formula & theory & remark & density [g/cm³] \\
\hline
amorphous Fe-Co-B (14 at.% Co and 10 at.% B, balance Fe) & DFT (r2SCAN) & a learned potential made the glass; some cells are partly ordered & 7.66 \\
amorphous Co-P (21 at.% P, balance Co) & DFT (r2SCAN) & a learned potential made the glass & 8.10 \\
amorphous Te-S-Si-As (30 at.% S, 15 at.% Si and 5 at.% As, balance Te) & r2SCAN+rVV10 & a learned potential made the glass; the alloy has partly unmixed & 4.14 \\
amorphous Si-Mg-O (cation ratio Si:Mg = 85:15) & r2SCAN+rVV10 & a learned potential made the glass & 2.30 \\